Computed values

r2SCAN run on Hf₀.₅Zr₀.₅O₂ (polar orthorhombic, No. 29) doped with Y and W on 12.5% and 6.25% of the cation sites respectively, stress-free, one quasi-random Hf13Zr13Y4W2O64 cell, uniform polarization reversal with the polar and spacer layers swapping roles (remark: the same calculation in r2SCAN+rVV10 missed its lab check; real films switch at far lower fields) finished: E_c (intrinsic, max. path slope, forward) = 10.1 MV/cm, intrinsic coercive field from the maximum slope of the switching path, backward = 6.6 MV/cm
PBEsol ΔSCF on r²SCAN geometries run on amorphous Al2O3 between TiN(001) electrodes with 5.2 more O per nm², N atom (bonded to 6 Ti at 2.11 to 2.27 Å; bonded to the added Ti; in the electrode's outer plane) at Ti on Al's site (2.2 Å into the amorphous Al2O3 from the electrode's outer plane) in a stack (remark: atoms' shifts narrowly missed their lab check; one small model of the interface; the stack has a lower, rebuilt form) finished: Fermi-level-referenced N 1s binding energy (calibrated with one measured line) = 396.93 eV, N 1s core-level shift relative to the mean binding energy inside the defect-free electrode = -0.57 eV, initial-state (IS) core-level shift ΔE_IS of N 1s, with the mean binding energy inside the electrode of the defect-free system taken as zero = -0.44 eV, N 1s final-state shift vs. the mean peak position in the electrode interior in the absence of the defect = -0.13 eV
r²SCAN+rVV10 run on a-La₂Si₂O₇, reaction Si-O + CH3OH → Si-OCH3 + H-O of one molecule with one Si-O bond, at one 1.64 Å bond picked as typical, with the attacked Si bonded to 4 O, and the leaving O to 1 Si and 2 La at angles of 86° and 165° to the bond, in the product (remark: a learned potential made the glass; other bonds change too; the molecule splits at another bond first) finished: Si–O distance (attacked atom to leaving atom) = 3.42 Å, Si–O_mol distance at the attacked Si = 1.67 Å, O(molecule)–H(transferred) distance = 2.72 Å, distance between the leaving O and the transferred H = 0.97 Å
rev-vdW-DF2 run on SnSSe on HfSe₂ with the S plane at the interface (S-Sn-Se upward), midway between AbC AcB and AbC BaC stacking, sites lettered from the bottom, anions in capitals, strained to a common lattice (remark: not checked against measurements; rough, as the gap is nearly or fully closed; sensitive to the choice of valence shells) finished: relative energy ΔE (reference: AbC AcB stacking) = 19.85 meV per unit cell, vertical distance between the nearest atomic planes of adjacent layers = 3.111 Å
LAK on r²SCAN geometries run on amorphous oxide with a metal composition of In:Ga:Zn = 1:4:1, O atom (bonded to 1 In and 3 Ga; to 1 In and 2 Ga without the defect; 3.20 Å from the defect) at an O vacancy holding two H (charge +2; as one H on metal and a hydroxyl; the missing O was bonded to 2 Ga and 1 Zn; nearest metals Ga at 1.8 Å, Ga at 1.9 Å, Zn at 2.6 Å, Ga at 2.9 Å and Ga at 3.7 Å) (remark: such values missed their lab check; a learned potential made the glass) finished: ¹⁷O C_Q = 3.04 MHz
r2SCAN run on Ge (Fd-3m), ordered alloy with C on 1 of 16 Ge sites, neutral Ge15C cell of symmetry F-43m, in shear on (111) along [11-2], other stresses relaxed (remark: not checked against measurements; earlier instabilities weren't tested) finished: τ_ideal (true shear stress, first peak) = 6.05 GPa, engineering shear strain at peak shear stress = 28 %, relative change in theoretical shear strength compared with the undoped material = -2.3 %
r2SCAN run on amorphous oxide with a metal composition of In:Ga:Zn = 4:1:1, O atom (bonded to 3 In; 2.29 Å from the defect) at interstitial H (charge -1; as a hydroxyl; nearest metals Zn at 2.4 Å, In at 2.6 Å, In at 2.7 Å, In at 3.0 Å and In at 3.3 Å) (remark: not checked against measurements; a learned potential made the glass; metals trap two of the electrons, and in HSE06 such forms are almost never as stable as charge +1; includes a lasting rearrangement of the glass; without the cell's charged background, about 0.2 eV higher per unit of positive charge; with the core hole its sign may differ) finished: initial-state ΔBE(O 1s) vs. the O mean in the defect-free film = -0.30 eV, O 1s BE shift (initial state only, same atom, defective minus pristine) = 0.17 eV
TASK run on interstitial-type Si defect near the boundary of a SiO₂ layer on Si₃N₄, 1.8 Å into the amorphous SiO2 from interface 1, bonded to 1 N + 2 O + 1 Si at charge +2, bonded to 2 O + 2 Si at charge 0 (remark: one site in one model; includes a wider rearrangement of the stack; the defect moves or rebonds away from this site; not converged with the cell's size; the same calculation in HSE06 missed its lab check) finished: ε(+2/0) − E_VBM, a-Si₃N₄ = 1.03 eV
HSE06 on r²SCAN geometries run on In-Zn-O in the amorphous phase (In:Zn at. ratio 1:5), Zn atom (bonded to 4 O; 3.50 Å from the defect) at interstitial H (charge +1; as a hydroxyl; nearest metals Zn at 2.4 Å, Zn at 2.4 Å, Zn at 2.5 Å, Zn at 2.6 Å and Zn at 2.7 Å) (remark: such values missed their lab check; a learned potential made the glass; includes a lasting rearrangement of the glass) finished: ⁶⁷Zn NQCC (C_Q) = -7.2 MHz
harmonic transition-state theory on r²SCAN+rVV10//rev-vdW-DF2 run on cyclo[CH(O)CHCHCHCHCH]* + O* → cyclo[CCHCHCH(O)CHCH]* + OH* on Ir(100) (remark: the same calculation in rev-vdW-DF2 missed its lab check on barriers; the barrier may be too low, as DFT didn't follow the whole path) finished: log10 of the reverse rate constant in s⁻¹ at 300 °C, per site at unit coverages = 1.2
r²SCAN+rVV10//rev-vdW-DF2 run on WO on Si-terminated tetragonal WSi₂(112) with 16.9 preadsorbed Si atoms/nm², 1.24 nm² cell (remark: the same calculation in rev-vdW-DF2 missed its lab check on clean surfaces; the surface itself rearranges; the layer rearranges into a lower form than its reference) finished: E_f [reference phases: W(s), H₂O(g), H₂(g)] = -0.09 eV, change in adsorption energy relative to the clean surface (positive = weaker binding) = 0.28 eV
HSE06 on r²SCAN+rVV10 geometries run on wurtzite ZnO alloyed with Li and Y at 16.7% and 16.7% of the cation sites, respectively, stress-free, one quasi-random Zn32Li8Y8O48 cell (remark: this method missed its lab check) finished: calculated band gap E_g (counting any defect levels) = 3.1 eV